Computed values

Calculations on Cs2Ni3Se4 in Fmmm with r2SCAN+rVV10 yield a density of 5.37 g/cm³, an energy above competing phases of -57 meV/atom and a cohesive energy of 3.79 eV/atom.
Calculations on SbI2Cl in Immm with optB88-vdW yield a density of 4.52 g/cm³.
With r2SCAN, we obtain for Rh₂Be in I4/mmm, no. 139 a density of 10.19 g/cm³, an energy above competing phases of 49 meV/atom and a states at Fermi level of 1.03 per eV per atom.
Calculations on Hg₂SbF₆ in C2/m, no. 12 with r2SCAN+D4 yield a density of 6.67 g/cm³.